Calculated properties

Ti$_2$Pb in Cmcm; r²SCAN+SOC; average volume per atom: 19 Å^3/atom
Pb2In2STe4 in P-3m1; r²SCAN+rVV10; crystallographic density D$_x$: 7.072 g cm⁻³; mean nearest-neighbour distance: 2.974 Å; unit cell dimension a: 4.297 Å; length of lattice vector c: 17.42 Å; average Pb-site bond length (6 nearest neighbors): 3.094 Å
CaCdVO$_4$ in Cm; r²SCAN; highest spin magnetic moment among all atomic sites: 0.858 μB
zinc-blende ZnSe in F-43m, +3% uniaxial strain along [111]; LDA; calculated minimum vertical band gap: 0.889 eV [measured: ZnSe (F-43m): band gap 2.7 eV (p-type)]
β-Nb$_2$C; AM05; density of states N(E) averaged over approximately E$_F$ ± 0.4 eV: 0.498 states/eV per atom
Cu$_6$SnWSe$_4$S$_4$ in Imm2, (010) biaxial strain, ε = +2.4%; HSE; average volume per atom: 22 Å^3/atom
LaAuO$_2$ in R$\bar{3}$m; PBEsol+D3(BJ) (remark: without LO-TO splitting); ω$_{max}$(Γ): 654 cm⁻¹
YBO$_2$Se in Cmc2$_1$; r²SCAN+D3(BJ); E$_f$: -2.7 eV/atom
BaPdO3 in P63mc, +1.2% uniaxial strain along [11-20]; r²SCAN; static ε$_r$: 15
SrSbO$_2$Cl in Cmcm; LDA; relative permittivity ε$_r$ (electronic contribution, averaged over directions): 4.152; mean long-wavelength refractive index: 2.038
Fr6Se2IBr in P-6m2, +1% biaxial strain in the (0001) plane; PET-MAD-S 1.6 (machine-learned potential); average volume per atom: 61 Å^3/atom
LiScSn2O6 in R3, +1.2% uniaxial strain along [0001]; HSE; calculated band-gap energy: 4.3 eV